Calculations on layered perovskite Sr5Ti4O13 (Ruddlesden-Popper) with 2 K in place of Sr and 2 Ta in place of Ti for every 2 formula units (most stable configuration found, zero-stress relaxation, SG C2, axes a ≤ b as in the ideal Ruddlesden-Popper cell) with PBEsol on r2SCAN+rVV10 geometries (remark: not checked against measurements) yield an average oxygen Born charge along a of -3.05 e, a bb component of the Born effective charge tensor averaged over O sites of -3.05 e and an average c-axis Born charge of oxygen of -2.70 e.
Calculations on Sn_W–H_ad defect pair in a free-standing trigonal-prismatic (2H) WS2 monolayer with r2SCAN+rVV10 + SOC (remark: the same atoms are lower as another defect; such values missed their lab check) yield a transition level ε(+/0) measured from the VBM of -0.01 eV, a transition level ε(+/0) measured down from the CBM of 1.72 eV, a Fermi-level position of the +1/0 charge-state transition, with the vacuum level as zero of -5.73 eV, a transition level ε(0/-) measured from the VBM of 0.83 eV, a transition level ε(0/-) measured down from the CBM of 0.88 eV and a Fermi-level position of the 0/-1 charge-state transition, with the vacuum level as zero of -4.89 eV.
Calculations on Ge–Ge bond scission in the Ge model cluster Ge(GeH3)(OH)2–GeH3 by F⁻(aq) (no further explicit solvent waters, etchant at 1 M, associative pathway) with r2SCAN-D4/SMD//B3LYP-D4 (remark: this method missed its lab check; the change with temperature is unreliable; with so few waters the barrier may be far off; ωB97M-V's barriers for Ge and SiGe are far above those from measured etch rates) yield a log10 k (Eyring, per bond, k in s⁻¹, 80 °C, 1 M etchant) of 4.4.
Calculations on an O atom (bonded to 3 In and 1 Zn; 4.00 Å from the defect) at an O vacancy holding one H (charge -1; as H on metal; the missing O was bonded to 4 In; nearest metals In at 1.8 Å, In at 1.9 Å, In at 2.1 Å, In at 2.8 Å and Ga at 3.7 Å) in non-crystalline In–Ga–Zn oxide with [In]:[Ga]:[Zn] = 5:1:3 with r²SCAN (remark: such values missed their lab check; a learned potential made the glass; it may ionize in a larger cell; metals trap two of the electrons, and in HSE06 such forms are almost never as stable as charge +1) yield an electric quadrupole coupling constant C_Q of the O-17 nucleus of 2.22 MHz and a quadrupolar asymmetry parameter ηQ of 0.63.